PBEsol predicts that L21 ZrPd₂In has a cell volume per atom of 17.4 A^3/atom.
LAK gives InAlS₃ [No. 161] (-3% [0001] uniaxial strain) a computed Eg of 2.80 eV.
PET-MAD-S 1.6 (machine-learned potential) predicts that ordered CaS₀.₅Se₀.₅ [No. 160] has a cell volume per atom of 24.9 A^3/atom.
r2SCAN predicts that Ru₃IrGeSi₃ [No. 146] has a computed Eg of 0.00 eV.
r2SCAN gives Pt₃Ni₂ [No. 12] (remark: without LO-TO splitting) a highest Γ-point phonon frequency of 215 cm^-1.
PBEsol gives RuRh₂Al₄ [No. 65] (remark: without LO-TO splitting) a highest Γ-point phonon frequency of 376 cm^-1.
PBEsol predicts that CrSnS2 [R-3m] (remark: not the ground state) has a cell volume per atom of 20.2 A^3/atom.
optPBE-vdW predicts that Na₃HgF₆ [No. 146] (pressure: 8 GPa) has a cell volume per atom of 12.9 A^3/atom.